Simulation summary

When Hf3O3N2 (Cm) is calculated with DFT (r2SCAN), the elastic constant C11 is 331 GPa, the elastic constant C12 is 155 GPa, the elastic constant C13 is 108 GPa, the elastic constant C22 is 342 GPa, the elastic constant C23 is 129 GPa and the elastic constant C33 is 337 GPa.
We ran DFT (r2SCAN) on YMg4Al2 (Cmmm) and found that its worst-axis ρ0λ is 17.0 ×10⁻¹⁶ Ω m².
When NaScCl4 (Pbcn) is calculated with r²SCAN+rVV10, the main component Vzz of the EFG tensor at Na is -0.21 ×10²¹ V/m², the EFG asymmetry (Na) is 0.94, the absolute value of the nuclear quadrupole coupling constant of sodium is 0.534 MHz, the highest Na NQR frequency is 0.304 MHz, the main component Vzz of the EFG tensor at Sc is 0.94 ×10²¹ V/m² and the EFG asymmetry (Sc) is 0.25.
We ran hybrid DFT (HSE06) on Cs4ThMo4O16 (P2/c) and found that its calculated Eg^dir is 5.15 eV, its calculated E_gap with SO coupling is 5.14 eV and its calculated direct gap Eg,dir with spin-orbit coupling included is 5.14 eV.